Within r²SCAN, the Ga2AsSe(110) surface [P4/mmm] is found to have a non-dissociative H2O adsorption energy with the r2SCAN functional of -0.30 eV. V3RhIn12O28 [P1] was studied in r2SCANh (remark: the magnetic order is undecided), where its maximum local moment m_max equals 0.88 Bohr magnetons and its magnetic polarization J equals 0.04 T.